Simulation summary

* N2 adsorbed on Ru(0001) precovered with 0.6 cymene per nm², 1.59 nm² cell, cymene: p-cymene: RPBE//rev-vdW-DF2 (remark: the same calculation in rev-vdW-DF2 missed its lab check on clean surfaces) adsorption energy ΔE_ads (exothermic negative) -0.26 eV
* Si0.5Ge0.5(100)-2×1 with 1 ML of H (one on every dimer atom), In atom (in Cl3In; bonded to 3 Cl, and to Ge of the surface) of reacted InCl3 (inserted into a surface Ge-Si bond), surface concentration Γ = 0.82 nm⁻²: HSE06 ΔSCF on r2SCAN+rVV10 geometries (remark: its lab check passed, but had no case like this; one random arrangement of the alloy; its calibration, in a metal, may not carry over; other products may be lower) In 3d5/2 core ionization energy (relative to the vacuum level of the surface with no adsorbate, calibrated using one experimental peak) 449.62 eV
* bromellite (beryllium monoxide), Pt_i defect: DD-RSH-CAM shortest Pt–O bond length, q = +4 1.93 Å, shortest Pt–O bond length, q = +3 1.95 Å, shortest Pt–O bond length, q = +2 1.88 Å, shortest Pt–O bond length, q = +1 1.87 Å, shortest Pt–O bond length, q = 0 1.89 Å, shortest Pt–Be bond length, q = -2 2.02 Å
* monoclinic hafnium dioxide, Al_Hf-Ti_Hf, charge 0, spin 1/2, about C1 symmetry, nucleus: O with 1 Al at 2.10 Å, 1 Ti at 2.24 Å and 1 Hf at 2.26 Å, with the most spin: r2SCAN on HSE06 geometries (remark: a lower, rearranged state exists; in a test radical the isotropic part was over 25% off the all-electron value) isotropic part of the ¹⁷O hyperfine tensor -97.2 MHz, axial component of the ¹⁷O hyperfine tensor, (A∥ − A_iso)/2 -119 MHz
* hydroxylated monoclinic ZrO2(-111), with 4.5 bridging OH per nm², ordered monolayer of the silanetriol C6H8O3Si (O-H* + R-Si(OH)3 → O-Si(OH)2R* + H2O, R = phenyl), 4.51 molecules per nm², 2 per cell: rev-vdW-DF2 (remark: this kind of calculation missed its lab check; such changes were mostly too negative; the silanes aren't cross-linked; includes a rearrangement of the surface) surface-dipole contribution to the work function change on coating (vacuum-level step, no band bending) -0.37 eV
* a-Ga-Zn-O (cation ratio Ga:Zn = 1:1), metal with the most spin at an O vacancy holding one H (charge 0; with one electron trapped on metals): LAK on r2SCAN geometries (remark: not checked against measurements; a learned potential made the glass; the isotropic part lacks core polarization; such forms are almost never the stable ones; most sites may ionize in a larger cell; some sites aren't minima in HSE06) mean ⁶⁷Zn Fermi-contact hyperfine coupling across 9 sites where that is Zn 496 MHz, minimum isotropic hyperfine coupling constant of ⁶⁷Zn over 9 sites where that is Zn 337 MHz, Fermi contact hyperfine constant for ⁶⁷Zn, highest of 9 cases where the site is Zn 736 MHz, 1σ scatter of the zinc-67 isotropic hyperfine interaction over 9 sites where that metal is Zn 154 MHz
* layered hexagonal AlN co-doped with 16.7 cat% Mg and 16.7 cat% Si, held flat, lattice-matched in plane to wurtzite (0001), biaxially strained by +2%, one SQS supercell (Al32Mg8Si8N48): HSE06 on r2SCAN+rVV10 geometries (remark: not checked against measurements) ΔE relative to the wurtzite film 299.0 meV per formula unit
* Ge4SeS3 [P-1, no. 2], Ti_Ge defect, an ordered alloy, on the 2i site with 3 S neighbours at a mean 2.44 Å, with chemical potentials relative to the elements of 0 eV for Ti and 0 eV for Ge: r2SCAN+rVV10 with HSE06 band edges (remark: not checked against measurements) formation energy (charge +2, Fermi level at VBM) -2.15 eV, formation energy (charge +1, Fermi level at VBM) -2.10 eV, formation energy (charge 0, Fermi level at VBM) -1.43 eV, formation energy (charge -1, Fermi level at VBM) -0.10 eV, formation energy (charge -2, Fermi level at VBM) 1.22 eV, defect formation energy with EF halfway between the VBM and CBM -1.43 eV
* gaseous VO(OEt)3, name: triethoxooxovanadium: ωB97X-D3(BJ) minimum center–ligand bond length r(V–O) 1.561 Å, longest V–O distance from the central atom to a ligand 1.759 Å, smallest angle between two V–O bonds at the same V atom 108 degrees, widest angle at vanadium between two V–O bonds 111 degrees
* Ir(CH2CH)(a) → Ir(a) + CH2CH(a) on the (100) face of iridium: harmonic transition-state theory on RPBE//rev-vdW-DF2 log10 kf(200 °C) in s⁻¹ 6.4, log10 kf(300 °C) in s⁻¹ 7.5, log10 kf(400 °C) in s⁻¹ 8.3, log₁₀(k_−1/s⁻¹), reverse step, per site with θ = 1 for each reacting adsorbate, T = 300 °C 6.7
* hydroxylated wurtzite ZnO(0001), with 5.6 bridging OH per nm², C atom (bonded to H, N and C; one of 2 alike) of intact adsorbed pyridine, coverage 0.92 per nm²: HSE06 ΔSCF on r2SCAN+rVV10 geometries (remark: not checked against measurements; the slab has an unscreened polarization field; a bond of the surface opens; less sure, as electrons probably drifted into a level that the hole pulls down) C 1s chemical shift relative to C bonded to H, N and another C in gas-phase pyridine -1.35 eV
* interstitial F beneath the Ni-terminated (100) surface of δ-Ni2Si, axes b < a < c, 1.9 F atoms/nm², most stable site 2.15 to 4.3 Å deep: rev-vdW-DF2 (remark: this method missed its lab check on pure metals; metastable, as a structure with a displaced host atom lies lower) energy relative to adsorbed F 4.15 eV